ordered Hf₀.₅Zr₀.₅O₂ (Pc, monoclinic), Al_{Zr} center, polar orthorhombic phase, Hf and Zr in alternate (001) planes, charge 0, spin 1/2, about C1 symmetry, nucleus: Zr with 7 O at 2.03 to 2.31 Å, 4.79 Å from the atom with the most spin / HSE06 (remark: a lower, rearranged state exists; the isotropic part is numerically unsure by about 3 MHz; the isotropic part lacks core polarization) / ⁹¹Zr principal hyperfine coupling constant of smallest magnitude -1.58 MHz / ⁹¹Zr hyperfine interaction tensor eigenvalue of second-largest magnitude -1.63 MHz / largest-magnitude principal value of the ⁹¹Zr hyperfine tensor -3.50 MHz
monoclinic ZrO₂, (Hᵢ–Fᵢ) defect complex, charge -1, spin 1/2, about C1 symmetry, nucleus: Zr with 7 O at 2.06 to 2.28 Å, 3.34 Å from the atom with the most spin / HSE06 (remark: hardly checked against measurements for such a metal; this charge is never the stable one; much of the isotropic part may be the PAW potential's error; the isotropic part is numerically unsure by about 3 MHz; the orbital term is left out, and may be large; the isotropic part lacks core polarization) / ⁹¹Zr principal hyperfine coupling constant of smallest magnitude 5.21 MHz / ⁹¹Zr hyperfine interaction tensor eigenvalue of second-largest magnitude 8.07 MHz / largest-magnitude principal value of the ⁹¹Zr hyperfine tensor 9.10 MHz